DFT results

Task: estimate the r²SCAN result for Cu1 Mo1 Ti6 (I4/mmm, #139).
Answer: net moment 0.00 μB/atom

Task: estimate the r2SCAN+rVV10 result for Cl2 Cu1 K1 (R-3m, #166).
Answer: energy above hull 110 meV/atom, cohesive energy 3.28 eV/atom and density 2.13 g/cm³

Task: estimate the r2SCAN + spin-orbit coupling result for RbLiSeO4 (P63).
Answer: valence spin splitting 12 meV and conduction spin splitting 0.00 meV

Task: estimate the r2SCAN+rVV10 result for Te (Pm-3m).
Answer: unscreened plasma energy of free electrons 11.03 eV, least unscreened plasma energy over polarisations 10.96 eV, lowest plasmon 5.47 eV, plasmonic quality −ε1/ε2 at 633 nm 14, sunlight absorbed by an opaque piece 2 % and daylight through a 10 nm film 29 %